DFT results

rev-vdW-DF2 run on reaction Rh(Me-amd)(CO)* → Rh(CO)* + Me-amd* on Rh(111), Me-amd: N,N'-dimethylacetamidinate finished: TS Rh···N distance (bond cleavage) = 3.58 Å, absolute value of the transition-state imaginary frequency, frozen slab = 83 cm⁻¹, net adsorbate charge at the transition state from Bader analysis = -0.44 e, zero-point energy contribution to the forward activation barrier = -0.02 eV
rev-vdW-DF2 run on reaction Rh(Me-amd)(CO)2* → Rh(CO)2* + Me-amd* on Al/Rh-terminated RhAl(110), Me-amd: N,N'-dimethylacetamidinate finished: TS Rh···N distance (bond cleavage) = 2.59 Å, absolute value of the transition-state imaginary frequency, frozen slab = 62 cm⁻¹, net adsorbate charge at the transition state from Bader analysis = -1.36 e, zero-point energy contribution to the forward activation barrier = -0.02 eV